First-principles data

Calculations on Ti2In2N in R-3m with r2SCAN yield an electrical resistivity along the a axis at room temperature of 27 uOhm cm and a c-axis resistivity at room temperature of 86 uOhm cm. Calculations on Ba3ZnTiWO9 in P63mc, no. 186 (at 600 kelvin) with r2SCAN yield a force from third-order IFCs as % of that from second-order IFCs at classical thermal displacements of 22, a percentage contribution of four-phonon processes to the scattering of heat-carrying phonons of 15 and a Wigner coherence term as a percentage of total κ_L of 44.